{"formula": "amorphous SiO2 surface with an OH density of 4.1 nm⁻²", "case": "reaction O-[C4H12NSi]* + Hf(MeCp)2Me2 → O-Hf(MeCp)2Me* + [C4H12NSi]Me (Hf(MeCp)2Me2 = dimethylbis(methylcyclopentadienyl)hafnium) at a full inhibitor layer of bis(dimethylamino)dimethylsilane (bound by SiMe2(NMe2)2 + H* → SiC4H12N* + C2H7N; 2.1 per nm²), 1.45 nm² periodic slab model", "xc": "rev-vdW-DF2//r2SCAN+rVV10", "remark": "not checked against measurements; a higher saddle may lie on the way; from a constrained structure, not a true saddle; one patch of a glass that a learned potential made; the slab has a lower form", "saddle-point energy relative to the isolated reactants [eV]": 1.88, "activation barrier relative to the adsorbed state [eV]": 2.70}